Within r2SCAN+rVV10, orthorhombic P₂O₅(100) on a cubic InAs(110) substrate is found to have an ideal work of separation of 0.11 J/m2, a shortest interatomic distance across the interface of 2.77 Å and an interface dipole barrier of -0.14 eV.